Calculated properties

r2SCAN+D3(BJ) gives MgS2SeZn2 in #119 a hole effective mass (harmonic mean over directions) of 0.477 mₑ. TASK predicts that CdHgSSe3Zn2 in #8 has a hole effective mass (harmonic mean over directions) of 0.331 mₑ. r²SCAN gives MgSe6Zn5 in #8 a hole effective mass (harmonic mean over directions) of 0.338 mₑ, a highest Γ-point phonon frequency of the simulation cell of 311.1 cm^-1 and a formation energy referenced to the R3m phases of MgSe and ZnSe of 8.549 meV atom⁻¹. r2SCAN+D3(BJ)-ATM predicts that AlInS4Zn in #82 (remark: doubtful) has a hole effective mass (harmonic mean over directions) of 0.605 mₑ. GGA-PBEsol gives Al3P2N in I-4m2 a hole effective mass (harmonic mean over directions) of 0.370 mₑ, a Voigt–Reuss–Hill shear modulus of 53.94 GPa, a Young's modulus E in the Hill approximation of 138.9 GPa, a c11 of 202.4 GPa and a c12 of 57.82 GPa. WC predicts that TiGe2O6 in P-31m has a hole effective mass (harmonic mean over directions) of 1.002 mₑ, a Voigt–Reuss–Hill shear modulus of 137.3 GPa, a Young's modulus E in the Hill approximation of 344.8 GPa, a c11 of 429.1 GPa and a c12 of 172.1 GPa. GGA-PBEsol gives Ag2S3SeY2 in #8 a hole effective mass (harmonic mean over directions) of 0.410 mₑ, a Voigt–Reuss–Hill shear modulus of 21.83 GPa, a Young's modulus E in the Hill approximation of 57.97 GPa, a highest Γ-point phonon frequency of the simulation cell of 284.4 cm^-1, a formation energy referenced to the C2/m phases of YAgS2 and YAgSe2 of 4.415 meV atom⁻¹ and a Voigt-Reuss-Hill Poisson ratio ν_VRH of 0.328. r²SCAN gives Ba6S3SeTe2 in #5 a hole effective mass (harmonic mean over directions) of 0.584 mₑ. GGA-PBEsol gives Al3As4GaO4Zn4 in #1 a hole effective mass (harmonic mean over directions) of 0.695 mₑ, a Voigt–Reuss–Hill shear modulus of 35.32 GPa, a Young's modulus E in the Hill approximation of 93.25 GPa, a Voigt-Reuss-Hill Poisson ratio ν_VRH of 0.320 and a longitudinal wave speed c_L in a polycrystal of 5.197 km s⁻¹. rMGGAC predicts that NaLiH4O2BrI in Pm (remark: doubtful) has a hole effective mass (harmonic mean over directions) of 1.051 mₑ. LDA gives GeMg2N4Zr in #31 (remark: doubtful) a hole effective mass (harmonic mean over directions) of 2.706 mₑ. r²SCAN predicts that Pb6CdSe7 in I4/mmm has a hole effective mass (harmonic mean over directions) of 0.210 mₑ. BEEF-vdW predicts that MgNOSc in #51 has a hole effective mass (harmonic mean over directions) of 0.586 mₑ. PBEsol+D3(BJ) predicts that Br2CaCl2Li2 in #65 has a hole effective mass (harmonic mean over directions) of 0.758 mₑ. r²SCAN gives BaS3Sn in #12 (remark: doubtful) a hole effective mass (harmonic mean over directions) of 0.646 mₑ. GGA-PBEsol gives GeLi2S2Se2Sr in #5 a hole effective mass (harmonic mean over directions) of 0.671 mₑ. r²SCAN predicts that Lu4S5Te in #6 has a hole effective mass (harmonic mean over directions) of 0.629 mₑ, a highest Γ-point phonon frequency of the simulation cell of 319.8 cm^-1 and a formation energy referenced to the P21/m phases of Lu2Te3 and Lu2S3 of 20.08 meV atom⁻¹. r²SCAN gives Au2LiS4Sb in #82 (remark: doubtful: the gap is so narrow that the bands may be inverted) a hole effective mass (harmonic mean over directions) of 0.214 mₑ. r²SCAN gives Fr2BiP2 in Fmmm a hole effective mass (harmonic mean over directions) of 0.670 mₑ. PBEsol+SOC predicts that CaCuTeF in P4/nmm has a hole effective mass (harmonic mean over directions) of 0.393 mₑ, a Voigt–Reuss–Hill shear modulus of 16.48 GPa, a Young's modulus E in the Hill approximation of 45.55 GPa, a c11 of 121.3 GPa and a c12 of 33.71 GPa. mBJ gives MgNiO2 in #47 (remark: doubtful) a hole effective mass (harmonic mean over directions) of 2.067 mₑ. r²SCAN gives Li2S4SiZn in #121 a hole effective mass (harmonic mean over directions) of 1.203 mₑ. r²SCAN predicts that BaBi2Ca2 in #164 has a hole effective mass (harmonic mean over directions) of 0.415 mₑ, a Voigt–Reuss–Hill shear modulus of 17.18 GPa, a Young's modulus E in the Hill approximation of 43.08 GPa, a c11 of 52.09 GPa and a c12 of 22.51 GPa. r2SCAN+D4 gives BeCd2Se3 in #9 a hole effective mass (harmonic mean over directions) of 0.416 mₑ.